Computed values

Formula  Symmetry  Case  Functional  Remark  Result
IrRuTaSc  F4̄3m  neutral Ta vacancy (VTa), pure-element reservoirs, 32-atom supercell  DFT-PBEsol  -  formation enthalpy 1.21 eV
(101)-oriented SnGeSe₄ surface  P4̄2c  d_slab = 15.1 Å  r2SCAN+D3(BJ)  -  computed Eg 0.56 eV
Hf₃Si  -  slab model of the (100) surface, ≈11 Å thick, Hf → Ti substitution at the outermost Hf sites  DFT-PBEsol  -  near-Fermi-level density of states (DOS, window half-width ≈ 0.2 eV) 0.955 states/eV per atom; spin polarization near the Fermi level 4.64 %; maximum spin magnetic moment on a single atom 0.543 μB
La3Cu4P4  Immm  neutral C interstitial, 33-atom cell  DFT (LDA)  -  near-Fermi-level density of states (DOS, window half-width ≈ 0.4 eV) 0.337 states/eV per atom
Hf₂ScB₆  P3̄1m  W substitutional on Hf (WHf), 1 out of 12  OFR2  doubtful  optical reflectance for 589 nm light 48.18 %; extinction coefficient at 589 nm 2.485
WZn₂O₄  C2/c  -  PET-MAD-S 1.6 (machine-learned potential)  -  bulk modulus B 86 GPa
Sn₃GaCo₂  Fmm2  -  DFT (LDA)  doubtful: it includes the strain energy of another functional's geometry  mixing energy relative to CoSn₂ and CoGa₂ in the I4/mcm structure 34.26 meV per atom
Sc4AsSe4  I4/m  (110) surface, 12.0 Å film  r2SCAN+rVV10  -  workfunction 3.79 eV
(112̄0)-oriented GaAuSc surface  P6₃/mmc  d_slab = 8.8 Å  PET-OMat-S (machine-learned potential)  -  surface formation energy 1.35 J m⁻²
CuZnO₂  P4/mmm  -  PBEsol+DMFT  -  largest screened d-shell local moment in the paramagnetic phase 0.923 μB; maximum short-time (τ = 0) d-shell moment 0.963 μB
(100)-oriented Zn₂CoMn surface  I4/mmm  d_slab = 3.6 Å  SOGGA  -  workfunction 4.11 eV
(112̄0)-oriented TlRuF₆ surface  R3̄m  d_slab = 3.8 Å  DFT-PBEsol  -  net magnetization 0.38 μB/atom
Sn₂Ru  I4/mcm  -  r2SCAN+rVV10  -  near-Fermi-level density of states (DOS, window half-width ≈ 0.4 eV) 0.611 states/eV per atom
W₃NbSe₅Te₃  P3m1  Br substitutional on Se (BrSe) (site 3 of 5), 1 out of 15  BEEF-vdW  doubtful: it includes the strain energy of another functional's geometry  energy of substitution 1.49 eV
(001)-oriented HfGe surface  Cmcm  d_slab = 9.6 Å  MACE-MPA-0 (machine-learned potential)  -  surface formation energy 1.54 J m⁻²
AuRhNb  I4mm  -  PET-MAD-S 1.6 (machine-learned potential)  -  E_form -0.37 eV atom⁻¹
LaZn2GaGe  Imm2  (010) surface, 4.3 Å film  DFT (LDA)  -  near-Fermi-level density of states (DOS, window half-width ≈ 0.2 eV) 0.927 states/eV per atom
Ga₃IrMg₃Ge₂  P6̄2m  -  MGGAC  -  near-Fermi-level density of states (DOS, window half-width ≈ 0.2 eV) 0.371 states/eV per atom
NiScLaP₂  P6₃mc  neutral Ni vacancy (VNi), 30-site supercell  DFT-r2SCAN  -  average outward displacement of the defect's nearest neighbors -0.005 Å; largest displacement of a host atom 0.148 Å
(101)-oriented Ga₆Y surface  P4/nbm  d_slab = 11.6 Å  DFT (LDA)  -  computed Eg 0.00 eV
AlCuPtZr  F4̄3m  -  DFT-r2SCAN  -  lattice parameter along the a axis 6.335 Å; mass density 9.847 g/cc; average nearest-neighbor distance 2.743 Å; shortest nearest-neighbor distance 2.743 Å
GaYO₃  R3̄c  -  rSCAN  -  directionally averaged hole effective mass (harmonic mean) 1.167 m0
Zn₂Ni₂SrBaGe₄  C222  -  DFT (LDA)  -  computed Eg 0.00 eV
(100)-oriented SrGeV₂O₈ surface  C2/m  d_slab = 8.4 Å  HSEsol  -  computed smallest direct gap 2.593 eV